## clean Mo(110) surface, band of the C-H stretch of CH3 bonded to Mo and Si (the 2nd highest in wavenumber of 3 such; one mode per cell) at the reacting site after the step SiHMe3 → SiMe3* + H*, supercell cross-section 1.1 nm²
r2SCAN+rVV10 results
remark: such values missed their lab check in r2SCAN+rVV10; the product may have lower forms
harmonic normal-mode frequency: 2632 cm⁻¹
fundamental frequency in the Morse oscillator model: 2502 cm⁻¹
ν̃_harm with H replaced by ²H: 1923 cm⁻¹